beta-trisilicon tetranitride [No. 176], interstitial Si, -3 charge state, spin 1/2, near-C3h symmetry | PBEsol on HSE06 geometries | sum of N atomic spin populations 0.32 electrons | sum of Si atomic spin populations 0.69 electrons